First-principles data

Calculations on ThAu₂Si₂ (I4/mmm) with DFT-PBE yield a mass density of 11.68 g/cm³, an E_compound − E_competing phases of -23 meV per atom, an E_coh of 4.86 eV/atom and an electronic density of states at the Fermi level N(EF) of 0.33 per eV per atom.

With DFT-r2SCAN, we obtain for Be10Al2C5N2 (R3m) a mass density of 2.69 g/cm³, an E_compound − E_competing phases of 39 meV per atom and an E_coh of 5.42 eV/atom.

With r2SCAN+D4, we obtain for SOBr₂ (Pca2₁) a mass density of 3.16 g/cm³ and an E_compound − E_competing phases of 13 meV per atom.

Calculations on Sr₃Al₂Bi₄ (C2/c) with DFT-PBE yield a mass density of 6.00 g/cm³, an E_compound − E_competing phases of 34 meV per atom and an E_coh of 2.97 eV/atom.

With r2SCAN+D4, we obtain for AgBiF₅ (C2/c) a mass density of 5.58 g/cm³.

Calculations on TlCuFeSe2 (I-4m2) with DFT-r2SCAN yield a mass density of 7.20 g/cm³, an E_compound − E_competing phases of 45 meV per atom and an E_coh of 3.49 eV/atom.

With DFT-r2SCAN, we obtain for rock-salt silver chloride a mass density of 5.58 g/cm³, an E_compound − E_competing phases of -160 meV per atom and an E_coh of 2.73 eV/atom. When AgCl (Fm-3m) is measured, the density is 5.56 g/cm³ (single crystal, 293 K) and the cohesive energy is 545 kJ/mol (heats of formation).

Calculations on K₃Ba₂SrBi₃ (Imm2) with r2SCAN+rVV10 yield a mass density of 4.38 g/cm³, an E_compound − E_competing phases of 76 meV per atom and an E_coh of 2.71 eV/atom.